Pt2Ni2Ga3Al3 [Pm] was studied in PBE, where its average distance from Ni to its 11 nearest neighbors equals 2.639 Å.